transition-state theory on r2SCAN+rVV10 predicts that the etch step (*Si)GeH2Cl + HF(g) → *SiH + GeH2ClF(g) (HF breaking the last Ge-Si back bond) on Si(111), with one H on each top Si atom (1.15 nm² cell) (remark: this method missed its lab check on barriers) has a decadic logarithm of the barrier-crossing frequency per vacant site in s⁻¹ from the gas at 1 Torr and 25 °C of -24.5, a decadic logarithm of the barrier-crossing frequency per vacant site in s⁻¹ from the gas at 1 Torr and 250 °C of -12.7, a decadic logarithm of the barrier-crossing frequency per vacant site in s⁻¹ from the gas at 1 Torr and 600 °C of -6.4, a log10 of the elementary-step rate constant in s⁻¹ from the adsorbed state at T = 25 °C of -20.1, a log10 of the elementary-step rate constant in s⁻¹ from the adsorbed state at T = 250 °C of -6.4 and a log10 of the elementary-step rate constant in s⁻¹ from the adsorbed state at T = 600 °C of 0.9.